We ran GW (G₀W₀@r2SCAN) on Bi3 Ga1 S3 Te3 [Pm] and found that its strong-absorption onset (α = 10 μm⁻¹) is 2.156 eV, its spectral reflectance at 589 nm is 42.56 %, its n at 589 nm is 4.721, its extinction coefficient at 589 nm is 0.386, its n at 193 nm is 0.932 and its extinction coefficient at 193 nm is 1.869. We ran HSEsol on In4AlP4Sb [Imm2] (at 4 GPa) and found that its strong-absorption onset (α = 10 μm⁻¹) is 2.675 eV, its spectral reflectance at 589 nm is 30.18 %, its n at 589 nm is 3.426 and its extinction coefficient at 193 nm is 2.749. We ran r2SCAN on Ca1 O3 Sb1 [R-3] and found that its strong-absorption onset (α = 10 μm⁻¹) is 2.480 eV, its spectral reflectance at 589 nm is 20.29 %, its n at 589 nm is 2.639, its extinction coefficient at 589 nm is 0.000, its n at 193 nm is 2.011 and its extinction coefficient at 193 nm is 1.078. When Ba2 Mg1 O6 Se1 [Fm-3m] (biaxially strained by +2.4% in the (001) plane, cell otherwise fixed) is calculated with HSE06, the strong-absorption onset (α = 10 μm⁻¹) is 4.541 eV, the spectral reflectance at 589 nm is 11.43 %, the n at 589 nm is 2.022, the extinction coefficient at 589 nm is 0.000, the n at 193 nm is 2.136 and the extinction coefficient at 193 nm is 0.019.